DFT results

slab model of the orthorhombic Pca21 ZrO₂ (011) surface (free-standing, 8 cation layers), P along [001], double-sided H₂O adsorption (4 per face) with 1 H⁺ removed at P+ and re-adsorbed at P−, all per 38 Å² cell by r²SCAN+rVV10 (remark: not checked against measurements) -> ⟨d_bond⟩ in cation layer 7 from the P+ face 2.148 Å, ⟨d_bond⟩ in cation layer 8 from the P+ face 2.134 Å